First-principles data

RbCoO₂ (space group I4̄2d, no. 122) | r2SCAN | lattice mismatch strain on Fe(001) (best symmetry-preserving match): 3.1 % | minimum coincidence cell area A_min on Fe(001) (misfit ≤ 2%): 131 Å² | misfit strain for the best simple symmetry-preserving match to Fe(001): 3.1 % | epitaxial strain on Fe(001) (best simple match): 3.1 %
Fe2Sc3F15 (space group P4/mmm) | r2SCAN+U | site magnetic moment (max.): 4.08 μB | saturation magnetisation μ_0M_s: 0.00 T | ferromagnetic stabilization energy relative to the lowest competing magnetic order: -127 meV per magnetic atom
ThMnSiO (space group P4/nmm, no. 129) | r2SCAN | magnetic moment: 0.0 μ_B/atom
rhombohedral FeF3 (space group R-3c) | r2SCAN+U | magnetic moment: 0.0 μ_B/atom
Mn₃SiH (space group P4mm, no. 99) | r2SCAN | calculated density: 6.36 g/cm3 | signed distance to the hull of all other phases (positive above): 8 meV per atom | cohesive energy Ec: 3.55 eV atom⁻¹ | N(EF): 0.40 per eV per atom
SrH₂SiO₄ (space group I4̄2d, no. 122) | HSE06 | theoretical energy gap: 7.3 eV
Sr₃AlO₄F (space group I4/mcm, no. 140) | HSE06 | theoretical lowest direct bandgap: 6.30 eV
NdCr₂AsO (space group I4₁/amd, no. 141) | r2SCAN | heat of formation: -1.5 eV atom⁻¹
Cs₂MnCl₅ (space group P4/mmm, no. 123) | r2SCAN+U+rVV10 | heat of formation: -1.9 eV atom⁻¹
LuZnPO (space group R3̄m, no. 166) | r2SCAN | calculated density: 7.54 g/cm3 | signed distance to the hull of all other phases (positive above): -9 meV per atom | cohesive energy Ec: 5.01 eV atom⁻¹
cubic SrTcO₃ | r2SCAN | site magnetic moment (max.): 1.46 μB | saturation magnetisation μ_0M_s: 0.00 T | ferromagnetic stabilization energy relative to the lowest competing magnetic order: -440 meV per magnetic atom; vs observed: SrTcO3 (orthorhombic perovskite, Pnma): ordered moment 2.13 μB (for Tc, 4 K)
cubic perovskite TlMnCl3 (space group Pm-3m) | r2SCAN+U | magnetic moment: 0.0 μ_B/atom
cubic SrMnO₃ | r2SCAN | site magnetic moment (max.): 2.39 μB | saturation magnetisation μ_0M_s: 0.00 T | ferromagnetic stabilization energy relative to the lowest competing magnetic order: -107 meV per magnetic atom; vs observed: ordered moment 2.6 μB (cubic perovskite, for Mn)
BaAl2O4 (space group P6322) | HSE06 | theoretical energy gap: 5.6 eV; vs observed: BaAl2O4 (P63): band gap 5.8 eV (approximate)
CrO (space group P4₂/mmc, no. 131) | r2SCAN | calculated density: 4.90 g/cm3 | signed distance to the hull of all other phases (positive above): 80 meV per atom | cohesive energy Ec: 5.10 eV atom⁻¹
CoMnSe₂ (space group I4̄2d, no. 122) | r2SCAN | volume per atom: 23 Å^3/atom
Co2B (space group I4/mcm) | r2SCAN | theoretical energy gap: 0.0 eV; vs observed: band gap 0 eV (a metal, no gap)
BaSr₂SiO₅ (space group I4/mcm, no. 140) | HSE06 | theoretical lowest direct bandgap: 5.43 eV
BaFeN2 (space group I-42d) | r2SCAN | heat of formation: -0.4 eV atom⁻¹
AlV2O4 (space group Fd-3m) | r2SCAN | heat of formation: -2.8 eV atom⁻¹
NaMn₂GaO₄ (space group Pc, no. 7) | r2SCAN | minimum coincidence cell area A_min on Ni(001) (misfit ≤ 2%): 115 Å² | epitaxial strain on Ni(001) (best simple match): 15.6 %
Sr2FeZn3As4 (space group P3m1) | r2SCAN | misfit strain for the best simple symmetry-preserving match to Ni(111): 1.6 %
LaMnAsO (space group Cmcm, no. 63) | r2SCAN+rVV10 | magnetic moment: 0.0 μ_B/atom
Ti₃V₂Fe₄Sn₃ (space group P3̄m1, no. 164) | r2SCAN (remark: the magnetic order is undecided) | magnetic moment: 0.0 μ_B/atom